Calculated properties

Crystal, Space group, Case, Method, Result
Ga4Pd3IrY2, "P-4m2, No. 115", "substitutional Pt impurity at the Ir site, 1 in 4", HISS, density of electronic states g(E) within roughly 0.4 eV on either side of the Fermi level 0.406 states/eV per atom
Co3Fe2, "I4/mmm, No. 139", "substitutional Ir impurity at the Co site (8-fold site), 1 in 15", r2SCAN meta-GGA, density of electronic states g(E) within roughly 0.4 eV on either side of the Fermi level 0.466 states/eV per atom; spin polarization around the Fermi energy -38.99 %; total spin magnetic moment of the cell 55.95 μB; highest spin magnetic moment among all atomic sites 3.068 μB